Calculated properties

[r2SCAN-D4/SMD//B3LYP-D4 with no outer waters] formation of [MoCl5(H2O)]⁻ from [MoCl4(H2O)2] and Cl⁻ in water with release of H2O (remark: the same calculation in ωB97M-V/SMD missed its lab check; the method's mean absolute error on like measurements is 8.8 log units): binding constant expressed as log10 K at 25 °C = 8.0